Simulation summary

| compound | symmetry | system | method | remark | result |
|---|---|---|---|---|---|
| orthorhombic NiIn₂ (010) | Fddd | d_slab = 11.7 Å | r²SCAN | - | mean nearest-neighbour (NN) spacing 2.604 Å; slab thickness between the outermost nuclei 10.86 Å; shortest interatomic distance 2.531 Å |
| trigonal RbLiPdF₆ (11-20) | P312 | d_slab = 10.5 Å | HSE | - | mean nearest-neighbour (NN) spacing 1.952 Å; slab thickness between the outermost nuclei 9.962 Å; shortest interatomic distance 1.680 Å |
| TiNb2 | Cmcm | (001) surface, 9.5 Å film | r²SCAN | - | mean nearest-neighbour (NN) spacing 2.712 Å; slab thickness between the outermost nuclei 7.191 Å; shortest interatomic distance 2.640 Å |
| cubic V (0001) | Im-3m | d_slab = 10.6 Å | r²SCAN | - | mean nearest-neighbour (NN) spacing 2.423 Å; slab thickness between the outermost nuclei 9.616 Å |
| RuB | - | slab cut parallel to the (10-10) plane, around 12 angstroms thick, outermost boron swapped out for carbon | GGA-PBEsol | - | mean nearest-neighbour (NN) spacing 2.125 Å; thickness d from the bottommost to the topmost atom 10.92 Å; distance from a substituent to the closest unsubstituted atom of the slab 2.039 Å |
| L10 PtHg (110) | - | d_slab = 16.8 Å | r²SCAN | - | mean nearest-neighbour (NN) spacing 2.840 Å; slab thickness between the outermost nuclei 15.39 Å; shortest interatomic distance 2.732 Å |
| trigonal ZrNbCAs (11-20) | P-3m1 | d_slab = 8.4 Å | r²SCAN | - | mean nearest-neighbour (NN) spacing 2.300 Å; slab thickness between the outermost nuclei 7.419 Å; shortest interatomic distance 2.116 Å |
| hexagonal Y₂RhGa₃ (10-10) | P6₃/mmc | d_slab = 4.7 Å | r²SCAN | - | mean nearest-neighbour (NN) spacing 2.767 Å; slab thickness between the outermost nuclei 3.588 Å; shortest interatomic distance 2.590 Å |
| Zr₃Fe₂Cu | - | slab cut parallel to the (110) plane, around 9 angstroms thick, outermost copper swapped out for zinc | GGA-PBEsol | - | mean nearest-neighbour (NN) spacing 2.597 Å; thickness d from the bottommost to the topmost atom 6.790 Å; distance from a substituent to the closest unsubstituted atom of the slab 2.802 Å |
| triclinic CuWO₄ (110) | P-1 | d_slab = 6.9 Å | HSE | not the ground state | mean nearest-neighbour (NN) spacing 1.815 Å; slab thickness between the outermost nuclei 6.383 Å; shortest interatomic distance 1.728 Å |
| monoclinic Li₄SeO₅ (001) | C2/c | d_slab = 15.5 Å | HSE | - | mean nearest-neighbour (NN) spacing 1.802 Å; slab thickness between the outermost nuclei 14.19 Å; shortest interatomic distance 1.680 Å |
| tetragonal LaInOSe₂ (100) | P4/nmm | d_slab = 8.2 Å | HSE | - | mean nearest-neighbour (NN) spacing 2.428 Å; slab thickness between the outermost nuclei 7.526 Å; shortest interatomic distance 2.214 Å |
| Ba2N2F | C2/c | (010) surface, 6.2 Å film | r²SCAN | - | mean nearest-neighbour (NN) spacing 2.079 Å; slab thickness between the outermost nuclei 4.810 Å; shortest interatomic distance 1.248 Å |
| hexagonal YZn₂Ga (10-10) | P6₃/mmc | d_slab = 11.1 Å | r²SCAN | - | mean nearest-neighbour (NN) spacing 2.676 Å; slab thickness between the outermost nuclei 9.849 Å; shortest interatomic distance 2.526 Å |
| hexagonal Zr₆ZnSb₂ (10-10) | P-62m | d_slab = 19.8 Å | r²SCAN | - | mean nearest-neighbour (NN) spacing 2.852 Å; slab thickness between the outermost nuclei 18.03 Å; shortest interatomic distance 2.680 Å |
| tetragonal Sr₂Zn₃As₂O₂ (100) | I4/mmm | d_slab = 4.1 Å | HSE | - | mean nearest-neighbour (NN) spacing 2.286 Å; slab thickness between the outermost nuclei 3.449 Å; shortest interatomic distance 2.050 Å |
| tetragonal Au₄Si (110) | I-42m | d_slab = 4.0 Å | r²SCAN | - | mean nearest-neighbour (NN) spacing 2.385 Å; slab thickness between the outermost nuclei 3.025 Å; shortest interatomic distance 2.363 Å |
| orthorhombic Au₃Ag₄ (010) | Immm | d_slab = 6.1 Å | r²SCAN | - | mean nearest-neighbour (NN) spacing 2.862 Å; slab thickness between the outermost nuclei 4.096 Å; shortest interatomic distance 2.852 Å |
| tetragonal YGeS (100) | I4/mmm | d_slab = 7.5 Å | r²SCAN | - | mean nearest-neighbour (NN) spacing 2.646 Å; slab thickness between the outermost nuclei 6.285 Å; shortest interatomic distance 2.478 Å |
| orthorhombic Cs₂AgCuO₄ (010) | Amm2 | d_slab = 5.2 Å | HSE | - | mean nearest-neighbour (NN) spacing 2.098 Å; slab thickness between the outermost nuclei 3.442 Å; shortest interatomic distance 1.816 Å |
| tetragonal ScNiAlN (100) | P4/nmm | d_slab = 5.0 Å | r²SCAN | - | mean nearest-neighbour (NN) spacing 2.050 Å; slab thickness between the outermost nuclei 3.966 Å; shortest interatomic distance 1.851 Å |
| monoclinic Pd₅Se₂ (001) | C2/c | d_slab = 13.6 Å | r²SCAN | - | mean nearest-neighbour (NN) spacing 2.448 Å; slab thickness between the outermost nuclei 13.15 Å; shortest interatomic distance 2.365 Å |
| orthorhombic YGe (100) | Pnma | d_slab = 11.8 Å | r²SCAN | - | mean nearest-neighbour (NN) spacing 2.791 Å; slab thickness between the outermost nuclei 10.36 Å; shortest interatomic distance 2.643 Å |
| monoclinic Ba₃Au₄Cu₂ (001) | C2/m | d_slab = 8.7 Å | r²SCAN | - | mean nearest-neighbour (NN) spacing 2.816 Å; slab thickness between the outermost nuclei 6.386 Å; shortest interatomic distance 2.566 Å |